At the rev-vdW-DF2 level, SiH₂CH₃* dissociation to CH₃* + SiH₂* on NiSi₂(111)-Si (remark: not checked against measurements) shows a surface reaction energy ΔE, each adsorbate in its own cell of -0.07 eV.